{"compound": "tetragonal Mg2CdZnO4", "space_group": "P-4m2", "system": "Ag at the Zn position, 1 out of 8", "method": "PBEsol", "total spin moment per cell [μB]": 1, "largest single-site spin moment (m_max) [μB]": 0.326}
{"compound": "scheelite-type calcium molybdate", "system": "Ru at the Mo position, 1 out of 4", "method": "mBEEF", "total spin moment per cell [μB]": 2, "largest single-site spin moment (m_max) [μB]": 1.082}
{"compound": "monoclinic W3MoS2Se6", "space_group": "Cm", "system": "neutral S antisite on the W site (next to 6 Se), supercell size: 24 atoms", "method": "LDA", "remark": "doubtful", "total spin moment per cell [μB]": 0.000}
{"compound": "MgCd2ZnO4", "space_group": "Cm", "system": "neutral Cd vacancy (site 4 of 4), 32-atom cell", "method": "vdW-DF2", "total spin moment per cell [μB]": 1.996, "largest single-site spin moment (m_max) [μB]": 0.322}
{"compound": "rhombohedral Sc2InAlN4", "space_group": "R3m", "system": "C at the N position (next to 3 Al and 3 In), 1 out of 16", "method": "PBEsol", "remark": "doubtful: the cell isn't fully relaxed", "total spin moment per cell [μB]": 0.651, "largest single-site spin moment (m_max) [μB]": 0.216}
{"compound": "triclinic VNb4O12", "space_group": "P1", "system": "Hf at the Nb position (site 2 of 4), 1 out of 8", "method": "r²SCAN", "remark": "doubtful: the cell isn't fully relaxed", "total spin moment per cell [μB]": 1, "largest single-site spin moment (m_max) [μB]": 0.792}
{"compound": "rhombohedral lanthanum chromite (LaCrO3)", "space_group": "R-3c", "system": "Sn at the Cr position, 1 out of 8", "method": "PBEsol", "remark": "doubtful: the moment doesn't fit the electron count, so bands are partly filled on this k-mesh", "total spin moment per cell [μB]": 3.292, "largest single-site spin moment (m_max) [μB]": 2.683}
{"compound": "orthorhombic In2MnTeO8", "space_group": "Cmmm", "system": "Mg at the In position, 1 out of 4", "method": "PBEsol", "total spin moment per cell [μB]": 5, "largest single-site spin moment (m_max) [μB]": 2.318}
{"compound": "Ruddlesden-Popper Ba2ZrO4", "system": "Sc at the Zr position, 1 out of 5", "method": "PBEsol", "remark": "doubtful", "total spin moment per cell [μB]": 0.399, "largest single-site spin moment (m_max) [μB]": 0.065}
{"compound": "tetragonal Sc2Ni9Ga", "space_group": "P4/mmm", "system": "Zn at the Ni position (site 3 of 4), 1 out of 36", "method": "PBEsol", "remark": "doubtful: two programs disagree under PBEsol", "total spin moment per cell [μB]": 4.731}
{"compound": "cubic copper(I) tetracyanoborate (CuBC4N4)", "space_group": "P-43m", "system": "Hf at the Cu position, 1 out of 4", "method": "r²SCAN", "total spin moment per cell [μB]": 1, "largest single-site spin moment (m_max) [μB]": 0.215}
{"compound": "hexagonal LiNbTe2", "space_group": "P6_3/mmc", "system": "neutral Nb antisite on the Te site, supercell size: 32 atoms", "method": "r²SCAN", "total spin moment per cell [μB]": 1, "largest single-site spin moment (m_max) [μB]": 0.521}
{"compound": "trigonal In2Al6AsSb7", "space_group": "P3m1", "system": "neutral Sb monovacancy (site 5 of 7), supercell size: 48 atoms", "method": "PBEsol", "remark": "doubtful", "total spin moment per cell [μB]": 0.249, "largest single-site spin moment (m_max) [μB]": 0.027}
{"compound": "NaBa3TaO6", "space_group": "R-3c", "system": "Zr substituting for Ta, 1 in 4", "method": "r²SCAN-L", "total spin moment per cell [μB]": 1, "largest single-site spin moment (m_max) [μB]": 0.071}
{"compound": "monoclinic Sb2STe2", "space_group": "Cm", "system": "Br at the S position (3-fold site), 1 out of 6", "method": "EV93", "remark": "doubtful", "total spin moment per cell [μB]": 0.340, "largest single-site spin moment (m_max) [μB]": 0.031}
{"compound": "BaLa4FeCu4O13", "space_group": "P4/m", "system": "neutral O vacancy (next to 2 Fe), 46-atom cell", "method": "HSE06", "remark": "doubtful", "total spin moment per cell [μB]": 2, "largest single-site spin moment (m_max) [μB]": 4.010}